Relaxed structures from a DFT study of Se on Ti's site at the top of the slip by 1/3[-12-10] on (10-10) in Ti (P63/mmc)

They can include metastable forms and reference structures, such as a clean host or a free molecule. Learned potentials proposed many of the starting structures, and made any amorphous part.

A guest at one site (SeTi143, net moment 1.6 μB), relaxed in r2SCAN with the slip held:
144
Lattice="5.8718 -9.2776 0 5.8718 9.2776 0 0.4404 0 23.0666" pbc="T T T"
Ti 5.874 -5.796 0.77
Ti 2.935 -1.16 0.768
Ti 5.873 -1.158 0.779
Ti 8.805 -1.158 0.78
Ti 2.935 3.479 0.768
Ti 5.873 3.477 0.779
Ti 8.805 3.478 0.78
Ti 5.874 8.115 0.77
Ti 4.404 -3.477 1.64
Ti 7.34 -3.471 1.645
Ti 1.468 1.16 1.643
Ti 4.404 1.16 1.643
Ti 10.277 1.16 1.638
Ti 4.404 5.796 1.64
Ti 7.34 5.79 1.645
Ti 7.339 1.16 1.661
Ti 4.407 -5.802 3.304
Ti 7.345 -5.79 3.307
Ti 1.473 -1.168 3.307
Ti 4.398 -1.16 3.309
Ti 7.337 -1.158 3.341
Ti 10.279 -1.156 3.304
Ti 4.398 3.48 3.309
Ti 7.337 3.478 3.341
Ti 5.871 -8.118 4.198
Ti 2.948 -3.49 4.2
Ti 5.859 -3.458 4.208
Ti 8.82 -3.469 4.2
Ti 2.941 1.16 4.201
Ti 5.864 1.16 4.225
Ti 8.813 1.16 4.218
Ti 5.859 5.778 4.208
Ti 5.877 -5.776 5.816
Ti 2.93 -1.187 5.801
Ti 2.93 3.507 5.801
Ti 5.877 8.095 5.816
Ti 8.831 -1.157 5.857
Ti 5.848 -1.142 5.89
Ti 5.848 3.461 5.89
Ti 8.831 3.476 5.857
Ti 7.334 -3.446 6.742
Ti 1.448 1.16 6.721
Ti 7.334 5.765 6.742
Ti 4.41 -3.425 6.828
Ti 4.38 1.16 6.79
Ti 7.35 1.16 6.796
Ti 10.309 1.16 6.783
Ti 4.41 5.745 6.828
Ti 4.447 -5.795 8.326
Ti 7.309 -5.73 8.25
Ti 1.438 -1.228 8.25
Ti 10.319 -1.164 8.326
Ti 7.365 -1.139 8.351
Ti 7.365 3.458 8.351
Ti 4.366 -1.096 8.498
Ti 4.366 3.416 8.498
Se 2.68 1.16 9.107
Ti 8.807 -3.529 9.34
Ti 2.936 -3.429 9.34
Ti 5.89 -3.428 9.413
Ti 5.89 5.748 9.413
Ti 5.872 -8.118 9.482
Ti 6.01 1.16 9.514
Ti 8.889 1.16 9.453
Ti 7.722 -5.829 10.925
Ti 1.851 -1.129 10.925
Ti 4.793 -5.802 10.974
Ti 7.759 -1.18 10.999
Ti 10.665 -1.156 10.974
Ti 7.759 3.5 10.999
Ti 4.975 -1.248 11.176
Ti 4.975 3.568 11.176
Ti 3.395 1.16 11.635
Ti 3.382 -3.456 12.043
Ti 9.253 -3.502 12.043
Ti 6.21 -8.118 12.144
Ti 6.366 -3.529 12.081
Ti 6.309 1.16 12.118
Ti 9.218 1.16 12.11
Ti 6.366 5.848 12.081
Ti 3.338 -1.084 13.535
Ti 3.338 3.404 13.535
Ti 6.286 -5.778 13.638
Ti 9.258 -1.184 13.615
Ti 9.258 3.503 13.615
Ti 6.286 8.097 13.638
Ti 6.367 -1.18 13.668
Ti 6.367 3.499 13.668
Ti 4.829 -3.432 14.528
Ti 1.885 1.16 14.482
Ti 4.841 1.16 14.484
Ti 4.829 5.752 14.528
Ti 7.813 -3.501 14.572
Ti 7.787 1.16 14.583
Ti 10.7 1.16 14.593
Ti 7.813 5.821 14.572
Ti 4.835 -5.779 16.186
Ti 7.787 -5.818 16.172
Ti 7.795 -1.164 16.209
Ti 10.707 -1.179 16.186
Ti 1.915 -1.14 16.172
Ti 4.832 -1.148 16.174
Ti 4.832 3.467 16.174
Ti 7.795 3.484 16.209
Ti 3.376 1.16 17.046
Ti 6.307 -8.118 17.071
Ti 3.377 -3.472 17.092
Ti 6.317 -3.478 17.056
Ti 9.249 -3.486 17.092
Ti 6.301 1.16 17.065
Ti 9.254 1.16 17.101
Ti 6.317 5.797 17.056
Ti 6.311 -5.794 18.741
Ti 6.309 -1.162 18.743
Ti 3.375 -1.147 18.742
Ti 3.375 3.467 18.742
Ti 6.309 3.481 18.743
Ti 6.311 8.114 18.741
Ti 9.253 -1.164 18.76
Ti 9.253 3.483 18.76
Ti 4.844 -3.476 19.616
Ti 7.782 -3.479 19.616
Ti 1.904 1.16 19.609
Ti 4.848 1.16 19.613
Ti 7.775 1.16 19.613
Ti 10.719 1.16 19.624
Ti 4.844 5.795 19.616
Ti 7.782 5.798 19.616
Ti 4.848 -5.797 21.3
Ti 7.78 -5.799 21.292
Ti 1.908 -1.159 21.292
Ti 4.844 -1.158 21.297
Ti 7.777 -1.159 21.298
Ti 10.719 -1.162 21.3
Ti 4.844 3.478 21.297
Ti 7.777 3.478 21.298
Ti 6.315 -8.118 22.16
Ti 3.375 -3.482 22.159
Ti 6.314 -3.476 22.158
Ti 9.247 -3.476 22.159
Ti 3.375 1.16 22.153
Ti 6.312 1.16 22.165
Ti 9.245 1.16 22.161
Ti 6.314 5.795 22.158

A guest at one site (SeTi143, net moment 0.7 μB), relaxed in r2SCAN with the slip held:
144
Lattice="5.8718 -9.2776 0 5.8718 9.2776 0 0.4404 0 23.0666" pbc="T T T"
Ti 5.869 -5.799 0.79
Ti 2.934 -1.161 0.778
Ti 5.873 -1.158 0.776
Ti 8.806 -1.158 0.778
Ti 2.938 3.479 0.788
Ti 5.865 3.479 0.786
Ti 8.815 3.479 0.788
Ti 5.873 8.116 0.776
Ti 7.339 -3.488 1.648
Ti 1.467 1.168 1.648
Ti 7.34 1.163 1.643
Ti 7.34 5.795 1.643
Ti 4.409 -3.476 1.658
Ti 4.4 1.156 1.654
Ti 10.28 1.156 1.658
Ti 4.4 5.802 1.654
Ti 4.403 -5.799 3.338
Ti 7.339 -5.799 3.345
Ti 4.405 -1.16 3.339
Ti 7.338 -1.17 3.301
Ti 10.277 -1.16 3.339
Ti 1.466 -1.149 3.301
Ti 4.406 3.479 3.333
Ti 7.34 3.479 3.327
Ti 5.875 -8.109 4.234
Ti 2.919 -3.478 4.201
Ti 5.875 -3.488 4.234
Ti 8.803 -3.483 4.225
Ti 2.932 1.164 4.225
Ti 5.889 1.158 4.2
Ti 8.791 1.158 4.201
Ti 5.889 5.8 4.2
Ti 5.9 -1.171 5.838
Ti 8.776 -1.172 5.836
Ti 2.904 -1.147 5.836
Ti 5.9 8.129 5.838
Ti 5.863 -5.799 5.899
Ti 2.953 3.479 5.876
Ti 5.873 3.479 5.87
Ti 8.805 3.479 5.871
Ti 4.364 -3.448 6.733
Ti 4.43 1.131 6.716
Ti 10.236 1.129 6.733
Ti 4.43 5.827 6.716
Ti 7.347 -3.477 6.805
Ti 1.475 1.158 6.805
Ti 7.346 1.165 6.784
Ti 7.346 5.793 6.784
Ti 4.452 -5.799 8.314
Se 7.407 -5.799 8.321
Ti 4.401 -1.176 8.328
Ti 7.328 -1.189 8.345
Ti 1.456 -1.131 8.345
Ti 10.273 -1.144 8.328
Ti 4.324 3.479 8.295
Ti 7.336 3.479 8.412
Ti 5.81 1.182 9.324
Ti 5.81 5.776 9.324
Ti 5.864 -8.094 9.367
Ti 2.979 -3.507 9.433
Ti 5.864 -3.503 9.367
Ti 8.835 -3.416 9.387
Ti 2.963 1.097 9.387
Ti 8.851 1.187 9.433
Ti 4.754 -5.799 11.018
Ti 7.767 -5.799 10.981
Ti 4.838 -1.154 10.96
Ti 7.801 -1.174 11.034
Ti 10.71 -1.165 10.96
Ti 1.93 -1.146 11.034
Ti 4.873 3.479 10.982
Ti 7.823 3.479 11.103
Ti 6.303 -8.099 12.016
Ti 6.303 -3.498 12.016
Ti 9.243 -3.512 12.011
Ti 3.371 1.193 12.011
Ti 6.321 1.159 12.005
Ti 6.321 5.8 12.005
Ti 3.381 -3.456 12.083
Ti 9.253 1.136 12.083
Ti 6.314 -5.799 13.621
Ti 6.307 -1.162 13.597
Ti 9.256 -1.181 13.619
Ti 3.384 -1.139 13.619
Ti 3.368 3.479 13.614
Ti 6.306 3.479 13.622
Ti 6.307 8.12 13.597
Ti 9.256 3.479 13.652
Ti 4.845 -3.476 14.549
Ti 7.78 -3.48 14.535
Ti 1.908 1.161 14.535
Ti 4.849 1.164 14.529
Ti 7.776 1.154 14.538
Ti 10.716 1.157 14.549
Ti 4.849 5.795 14.529
Ti 7.776 5.804 14.538
Ti 4.85 -5.799 16.196
Ti 7.78 -5.799 16.181
Ti 1.905 -1.158 16.176
Ti 4.848 -1.154 16.18
Ti 7.777 -1.161 16.176
Ti 10.72 -1.166 16.18
Ti 4.841 3.479 16.183
Ti 7.777 3.479 16.188
Ti 6.315 -8.12 17.074
Ti 3.376 -3.478 17.069
Ti 6.315 -3.477 17.074
Ti 9.246 -3.477 17.065
Ti 3.374 1.157 17.065
Ti 6.312 1.163 17.071
Ti 9.248 1.159 17.069
Ti 6.312 5.795 17.071
Ti 3.375 -1.159 18.744
Ti 6.314 -1.159 18.744
Ti 9.247 -1.161 18.744
Ti 3.377 3.479 18.743
Ti 9.247 3.479 18.749
Ti 6.314 8.117 18.744
Ti 6.314 -5.799 18.75
Ti 6.311 3.479 18.751
Ti 4.844 -3.479 19.616
Ti 7.781 -3.481 19.619
Ti 1.909 1.161 19.619
Ti 4.843 1.159 19.615
Ti 7.78 1.16 19.617
Ti 10.716 1.159 19.616
Ti 4.843 5.799 19.615
Ti 7.78 5.798 19.617
Ti 4.845 -5.799 21.301
Ti 7.781 -5.799 21.308
Ti 1.908 -1.16 21.298
Ti 4.844 -1.159 21.298
Ti 7.78 -1.159 21.298
Ti 10.716 -1.16 21.298
Ti 4.842 3.479 21.299
Ti 7.781 3.479 21.308
Ti 6.311 -8.117 22.166
Ti 3.379 -3.48 22.165
Ti 6.311 -3.48 22.166
Ti 9.249 -3.479 22.167
Ti 3.377 1.16 22.167
Ti 6.31 1.161 22.162
Ti 9.251 1.16 22.165
Ti 6.31 5.797 22.162

A guest at one site (SeTi143, net moment 1 μB), relaxed in r2SCAN with the slip held:
144
Lattice="5.8718 -9.2776 0 5.8718 9.2776 0 0.4404 0 23.0666" pbc="T T T"
Ti 5.873 -5.795 0.759
Ti 2.934 -1.162 0.756
Ti 5.872 -1.156 0.787
Ti 8.808 -1.156 0.782
Ti 2.934 3.481 0.756
Ti 5.872 3.475 0.787
Ti 8.808 3.475 0.782
Ti 5.873 8.114 0.759
Ti 4.401 -3.478 1.643
Ti 7.342 -3.465 1.639
Ti 1.468 1.16 1.633
Ti 4.401 5.797 1.643
Ti 7.342 5.784 1.639
Ti 4.396 1.16 1.653
Ti 7.343 1.16 1.66
Ti 10.282 1.16 1.651
Ti 4.42 -5.796 3.318
Ti 7.344 -5.769 3.267
Ti 1.472 -1.189 3.267
Ti 4.381 -1.163 3.322
Ti 10.292 -1.163 3.318
Ti 7.342 -1.139 3.341
Ti 4.381 3.482 3.322
Ti 7.342 3.458 3.341
Ti 5.905 -8.118 4.189
Ti 2.935 -3.483 4.215
Ti 5.87 -3.476 4.201
Ti 8.807 -3.475 4.215
Ti 2.901 1.16 4.2
Ti 5.839 1.16 4.22
Ti 8.849 1.16 4.234
Ti 5.87 5.796 4.201
Ti 5.881 -5.793 5.819
Ti 2.925 -1.178 5.842
Ti 2.925 3.497 5.842
Ti 5.881 8.112 5.819
Ti 5.848 -1.145 5.856
Ti 8.834 -1.139 5.877
Ti 5.848 3.464 5.856
Ti 8.834 3.459 5.877
Se 1.484 1.16 6.66
Ti 4.409 -3.481 6.751
Ti 7.311 -3.502 6.763
Ti 7.326 1.16 6.771
Ti 4.409 5.8 6.751
Ti 7.311 5.821 6.763
Ti 4.345 1.16 6.872
Ti 10.382 1.16 6.891
Ti 7.31 -5.846 8.261
Ti 7.337 -1.173 8.309
Ti 1.438 -1.112 8.261
Ti 7.337 3.492 8.309
Ti 4.363 -5.751 8.408
Ti 4.478 -1.195 8.399
Ti 10.235 -1.207 8.408
Ti 4.478 3.515 8.399
Ti 8.751 -3.537 9.299
Ti 2.879 -3.421 9.299
Ti 2.953 1.16 9.338
Ti 8.796 1.16 9.318
Ti 5.894 1.16 9.43
Ti 5.862 -8.118 9.475
Ti 5.919 -3.519 9.46
Ti 5.919 5.839 9.46
Ti 7.761 -5.828 10.896
Ti 7.753 -1.177 10.943
Ti 1.889 -1.13 10.896
Ti 7.753 3.496 10.943
Ti 4.866 -5.806 11.088
Ti 4.869 -1.154 11.083
Ti 10.737 -1.153 11.088
Ti 4.869 3.473 11.083
Ti 3.365 -3.469 11.988
Ti 9.237 -3.489 11.988
Ti 3.362 1.16 12.027
Ti 9.223 1.16 12.007
Ti 6.318 -8.118 12.081
Ti 6.333 -3.49 12.097
Ti 6.328 1.16 12.087
Ti 6.333 5.81 12.097
Ti 6.334 -5.802 13.644
Ti 3.357 -1.166 13.606
Ti 6.326 -1.157 13.633
Ti 9.233 -1.162 13.598
Ti 3.357 3.485 13.606
Ti 6.326 3.476 13.633
Ti 9.233 3.481 13.598
Ti 6.334 8.121 13.644
Ti 4.842 -3.48 14.53
Ti 4.838 1.16 14.536
Ti 10.706 1.16 14.529
Ti 4.842 5.8 14.53
Ti 7.785 -3.477 14.554
Ti 1.917 1.16 14.556
Ti 7.784 1.16 14.559
Ti 7.785 5.796 14.554
Ti 4.837 -5.799 16.176
Ti 7.786 -5.799 16.194
Ti 1.915 -1.159 16.194
Ti 4.841 -1.16 16.177
Ti 7.785 -1.161 16.194
Ti 10.708 -1.159 16.176
Ti 4.841 3.48 16.177
Ti 7.785 3.48 16.194
Ti 6.306 -8.118 17.065
Ti 3.38 -3.479 17.076
Ti 6.309 -3.481 17.067
Ti 9.252 -3.48 17.076
Ti 3.382 1.16 17.081
Ti 6.31 1.16 17.068
Ti 9.249 1.16 17.079
Ti 6.309 5.8 17.067
Ti 6.31 -5.799 18.743
Ti 3.379 -1.161 18.749
Ti 6.31 -1.16 18.745
Ti 9.25 -1.16 18.749
Ti 3.379 3.48 18.749
Ti 6.31 3.479 18.745
Ti 9.25 3.479 18.749
Ti 6.31 8.119 18.743
Ti 4.846 -3.479 19.615
Ti 7.779 -3.475 19.612
Ti 1.908 1.16 19.611
Ti 4.846 1.16 19.619
Ti 7.78 1.16 19.619
Ti 10.715 1.16 19.618
Ti 4.846 5.799 19.615
Ti 7.779 5.795 19.612
Ti 4.845 -5.798 21.297
Ti 7.779 -5.796 21.291
Ti 1.907 -1.163 21.291
Ti 4.846 -1.16 21.297
Ti 7.779 -1.156 21.303
Ti 10.716 -1.16 21.297
Ti 4.846 3.479 21.297
Ti 7.779 3.476 21.303
Ti 6.313 -8.118 22.156
Ti 3.376 -3.485 22.157
Ti 6.312 -3.473 22.159
Ti 9.248 -3.473 22.157
Ti 3.376 1.16 22.154
Ti 6.31 1.16 22.172
Ti 9.251 1.16 22.168
Ti 6.312 5.792 22.159

A guest at one site (SeTi143, net moment 0.1 μB), relaxed in r2SCAN with the slip held:
144
Lattice="5.8718 -9.2776 0 5.8718 9.2776 0 0.4404 0 23.0666" pbc="T T T"
Ti 5.913 -5.799 0.732
Ti 5.829 3.479 0.731
Ti 2.936 -1.162 0.76
Ti 5.872 -1.16 0.795
Ti 8.808 -1.157 0.76
Se 2.936 3.479 0.799
Ti 8.808 3.479 0.766
Ti 5.872 8.118 0.795
Ti 4.425 -3.488 1.628
Ti 7.366 -3.47 1.631
Ti 4.378 1.15 1.631
Ti 1.494 1.151 1.631
Ti 7.318 1.169 1.627
Ti 10.297 1.169 1.628
Ti 4.378 5.809 1.631
Ti 7.318 5.789 1.627
Ti 4.421 -5.799 3.301
Ti 7.382 -5.799 3.297
Ti 1.473 -1.155 3.304
Ti 4.399 -1.156 3.304
Ti 7.345 -1.165 3.304
Ti 10.271 -1.164 3.304
Ti 4.36 3.479 3.295
Ti 7.322 3.479 3.3
Ti 5.893 -8.117 4.185
Ti 2.936 -3.487 4.182
Ti 5.893 -3.48 4.185
Ti 5.851 1.16 4.183
Ti 8.807 1.168 4.182
Ti 5.851 5.799 4.183
Ti 8.808 -3.457 4.265
Ti 2.937 1.138 4.265
Ti 5.888 -5.799 5.827
Ti 2.936 -1.173 5.847
Ti 5.872 -1.161 5.83
Ti 8.808 -1.147 5.847
Ti 2.937 3.479 5.848
Ti 5.854 3.479 5.821
Ti 8.807 3.479 5.819
Ti 5.872 8.119 5.83
Ti 4.406 -3.486 6.754
Ti 7.341 -3.475 6.791
Ti 1.469 1.156 6.791
Ti 4.405 1.153 6.792
Ti 7.336 1.164 6.753
Ti 10.278 1.167 6.754
Ti 4.405 5.805 6.792
Ti 7.336 5.794 6.753
Ti 4.405 -5.799 8.332
Ti 7.339 -5.799 8.345
Ti 1.465 -1.168 8.338
Ti 4.407 -1.17 8.341
Ti 7.337 -1.152 8.338
Ti 10.279 -1.149 8.341
Ti 4.407 3.479 8.339
Ti 7.335 3.479 8.318
Ti 5.868 -8.117 9.387
Ti 2.931 -3.485 9.367
Ti 5.868 -3.48 9.387
Ti 8.811 -3.475 9.392
Ti 2.939 1.156 9.392
Ti 5.878 1.161 9.393
Ti 8.803 1.165 9.367
Ti 5.878 5.798 9.393
Ti 4.848 -5.799 11.009
Ti 7.786 -5.799 11.017
Ti 1.908 -1.166 11.006
Ti 4.844 -1.162 11.01
Ti 7.78 -1.154 11.006
Ti 10.716 -1.157 11.01
Ti 4.842 3.479 11.011
Ti 7.773 3.479 10.99
Ti 3.376 -3.483 12.043
Ti 9.247 1.164 12.043
Ti 6.316 -8.118 12.053
Ti 6.316 -3.479 12.053
Ti 9.248 -3.479 12.057
Ti 3.376 1.16 12.057
Ti 6.309 1.16 12.057
Ti 6.309 5.798 12.057
Ti 6.314 -5.799 13.624
Ti 3.376 -1.163 13.618
Ti 6.312 -1.161 13.624
Ti 9.248 -1.157 13.618
Ti 3.377 3.479 13.63
Ti 6.311 3.479 13.621
Ti 9.246 3.479 13.622
Ti 6.312 8.119 13.624
Ti 4.846 -3.48 14.55
Ti 10.717 1.161 14.55
Ti 7.781 -3.479 14.557
Ti 1.909 1.16 14.557
Ti 4.844 1.159 14.558
Ti 7.779 1.159 14.551
Ti 4.844 5.799 14.558
Ti 7.779 5.799 14.551
Ti 4.849 -5.799 16.194
Ti 7.779 -5.799 16.198
Ti 1.911 -1.162 16.191
Ti 4.841 -1.163 16.191
Ti 7.783 -1.157 16.191
Ti 10.713 -1.156 16.191
Ti 4.846 3.479 16.198
Ti 7.775 3.479 16.195
Ti 6.318 -8.122 17.083
Ti 3.376 -3.482 17.075
Ti 6.318 -3.475 17.083
Ti 9.248 -3.487 17.083
Ti 3.376 1.168 17.083
Ti 6.307 1.155 17.084
Ti 9.248 1.162 17.075
Ti 6.307 5.803 17.084
Ti 9.248 -1.17 18.74
Ti 3.376 -1.15 18.74
Ti 6.311 -5.799 18.755
Ti 6.312 -1.16 18.769
Ti 3.376 3.479 18.774
Ti 6.313 3.479 18.754
Ti 9.248 3.479 18.756
Ti 6.312 8.118 18.769
Ti 4.836 -3.472 19.609
Ti 7.784 -3.49 19.642
Ti 1.912 1.171 19.642
Ti 4.841 1.171 19.642
Ti 7.788 1.153 19.609
Ti 10.708 1.153 19.609
Ti 4.841 5.788 19.642
Ti 7.788 5.805 19.609
Ti 4.852 -5.799 21.295
Ti 7.764 -5.799 21.346
Ti 7.806 -1.185 21.298
Ti 10.691 -1.185 21.298
Ti 1.934 -1.135 21.298
Ti 4.819 -1.135 21.298
Ti 4.861 3.479 21.346
Ti 7.772 3.479 21.295
Ti 6.261 -8.152 22.135
Ti 3.376 -3.479 22.132
Ti 6.261 -3.445 22.135
Ti 6.363 1.125 22.134
Ti 9.248 1.159 22.132
Ti 6.363 5.833 22.134
Ti 9.248 -3.494 22.202
Ti 3.376 1.174 22.202

A guest at one site (SeTi143, net moment 0.1 μB), relaxed in r2SCAN with the slip held:
144
Lattice="5.8718 -9.2776 0 5.8718 9.2776 0 0.4404 0 23.0666" pbc="T T T"
Ti 5.916 -5.799 0.758
Ti 2.932 -1.156 0.761
Ti 5.876 -1.163 0.761
Ti 8.804 -1.163 0.761
Ti 2.891 3.479 0.755
Ti 5.854 3.479 0.756
Ti 8.826 3.479 0.757
Ti 5.876 8.121 0.761
Ti 4.425 -3.481 1.623
Ti 4.383 1.161 1.623
Ti 7.34 1.17 1.624
Ti 10.296 1.161 1.623
Ti 4.383 5.797 1.623
Ti 7.34 5.788 1.624
Ti 7.34 -3.453 1.697
Ti 1.468 1.133 1.697
Ti 4.415 -5.799 3.3
Ti 7.34 -5.799 3.317
Ti 1.468 -1.171 3.322
Ti 4.404 -1.16 3.305
Ti 10.276 -1.159 3.305
Ti 7.34 -1.148 3.322
Ti 4.392 3.479 3.298
Ti 7.34 3.479 3.297
Ti 5.873 -8.121 4.221
Ti 2.938 -3.484 4.19
Ti 5.873 -3.476 4.221
Ti 8.807 -3.475 4.22
Ti 2.935 1.156 4.22
Ti 5.869 1.164 4.189
Ti 8.81 1.165 4.19
Ti 5.869 5.794 4.189
Ti 5.873 -5.799 5.846
Ti 2.939 -1.168 5.842
Ti 5.869 -1.152 5.841
Ti 8.811 -1.151 5.842
Ti 2.935 3.479 5.844
Ti 5.867 3.479 5.826
Ti 8.811 3.479 5.83
Ti 5.869 8.111 5.841
Ti 4.404 -3.481 6.776
Ti 7.34 -3.475 6.781
Ti 1.469 1.156 6.781
Ti 4.404 1.159 6.776
Ti 7.339 1.164 6.763
Ti 10.276 1.162 6.776
Ti 4.404 5.799 6.776
Ti 7.339 5.794 6.763
Ti 4.401 -5.799 8.345
Ti 7.341 -5.799 8.347
Ti 1.468 -1.164 8.343
Ti 4.404 -1.161 8.344
Ti 7.34 -1.155 8.343
Ti 10.276 -1.159 8.344
Ti 4.407 3.479 8.337
Ti 7.337 3.479 8.336
Ti 5.872 -8.117 9.39
Ti 2.932 -3.48 9.383
Ti 5.872 -3.48 9.39
Ti 8.81 -3.48 9.392
Ti 2.938 1.16 9.392
Ti 5.873 1.16 9.386
Ti 8.804 1.161 9.383
Ti 5.873 5.798 9.386
Ti 4.848 -5.799 11.017
Ti 7.781 -5.799 11.019
Ti 1.908 -1.164 11.011
Ti 4.844 -1.159 11.013
Ti 7.78 -1.156 11.011
Ti 10.716 -1.16 11.013
Ti 4.84 3.479 11.006
Ti 7.781 3.479 11.011
Ti 6.314 -8.118 12.058
Ti 3.379 -3.48 12.05
Ti 6.314 -3.479 12.058
Ti 9.248 -3.479 12.06
Ti 3.376 1.16 12.06
Ti 6.309 1.161 12.052
Ti 9.251 1.16 12.05
Ti 6.309 5.797 12.052
Ti 6.313 -5.799 13.631
Ti 3.375 -1.163 13.624
Ti 6.314 -1.158 13.624
Ti 9.246 -1.157 13.624
Ti 3.378 3.479 13.629
Ti 6.307 3.479 13.627
Ti 9.252 3.479 13.627
Ti 6.314 8.116 13.624
Ti 7.78 1.161 14.546
Ti 7.78 5.797 14.546
Ti 4.85 -3.476 14.557
Ti 7.781 -3.487 14.557
Ti 1.909 1.167 14.557
Ti 4.838 1.155 14.558
Ti 10.722 1.156 14.557
Ti 4.838 5.803 14.558
Ti 4.843 -5.799 16.193
Ti 7.781 -5.799 16.213
Ti 1.908 -1.15 16.178
Ti 4.844 -1.16 16.208
Ti 7.78 -1.169 16.178
Ti 10.716 -1.16 16.208
Ti 4.845 3.479 16.192
Ti 7.78 3.479 16.193
Ti 6.315 -8.108 17.099
Ti 3.369 -3.472 17.067
Ti 6.315 -3.489 17.099
Ti 9.244 -3.489 17.1
Ti 3.373 1.169 17.1
Ti 6.321 1.153 17.067
Ti 9.24 1.153 17.067
Ti 6.321 5.805 17.067
Ti 6.338 -1.185 18.746
Ti 9.223 -1.184 18.747
Ti 3.351 -1.136 18.747
Ti 6.304 3.479 18.742
Ti 9.255 3.479 18.741
Ti 6.338 8.143 18.746
Ti 6.294 -5.799 18.792
Ti 3.395 3.479 18.791
Ti 4.794 -3.444 19.592
Ti 4.895 1.123 19.591
Ti 10.665 1.124 19.592
Ti 7.78 1.159 19.591
Ti 4.895 5.835 19.591
Ti 7.78 5.799 19.591
Ti 7.781 -3.495 19.657
Ti 1.909 1.175 19.657
Ti 4.882 -5.799 21.252
Se 7.78 -5.799 21.314
Ti 1.908 -1.158 21.284
Ti 4.845 -1.16 21.32
Ti 7.78 -1.161 21.284
Ti 10.716 -1.159 21.32
Ti 4.806 3.479 21.251
Ti 7.78 3.479 21.288
Ti 6.337 -8.124 22.148
Ti 3.395 -3.487 22.143
Ti 6.337 -3.473 22.148
Ti 9.223 -3.472 22.147
Ti 3.352 1.152 22.147
Ti 6.293 1.168 22.142
Ti 9.267 1.168 22.143
Ti 6.293 5.79 22.142
